Computed values

| Compound | Case | Theory | Result |
|---|---|---|---|
| 2H-aluminum nitride | Au-for-Al substitution (Au_Al), charge +2, spin 1, about C3v symmetry, nucleus: N with 3 Al at 1.89 to 1.92 Å and 1 Au at 2.09 Å, with the most spin, mean of 3 alike | PBEsol on HSE06 geometries | isotropic ¹⁴N hfcc 4.08 MHz; dipolar hyperfine coupling T of ¹⁴N (A∥ = A_iso + 2T) 6.06 MHz; ¹⁴N nuclear quadrupole coupling constant 4.14 MHz; ∫(ρ↑ − ρ↓) dV over the atom's Voronoi cell 0.347 electrons |
| alpha-quartz germania | Hf-for-Ge substitution next to a N-for-O substitution (Hf_Ge–N_O), charge +1, spin 1, about C1 symmetry, nucleus: N with 1 Ge at 1.90 Å and 1 Hf at 2.35 Å, part of the defect and with the most spin | HSE06 hybrid DFT | isotropic ¹⁴N hfcc 22.8 MHz; dipolar hyperfine coupling T of ¹⁴N (A∥ = A_iso + 2T) -22.2 MHz; ¹⁴N nuclear quadrupole coupling constant -3.74 MHz; EFG asymmetry parameter η 0.04; ∫(ρ↑ − ρ↓) dV over the atom's Voronoi cell 1.872 electrons; site-projected net spin of s character (PAW sphere) 0.041 electrons |